tetragonal LaNi2BiAs (lanthanum nickel bismuth arsenide) in P4/nmm, (100) surface plane, 8.8 Å thin film | WC | calculated band gap: 0.0 eV